First-principles data

bare Mo(110), O atom (bonded to N, and to Mo of the surface) of intact adsorbed N2O, coverage 0.89 per nm² / r2SCAN on r2SCAN+rVV10 geometries (remark: at best metastable, as a reacted form is lower) / net Bader charge of the oxygen atom in the ground state -0.67 e / net Bader charge of the core-ionized oxygen atom, core-hole charge included -0.49 e / gain in QTAIM electron population of the adsorbate due to the core hole (exaggerates the charge transfer) 0.80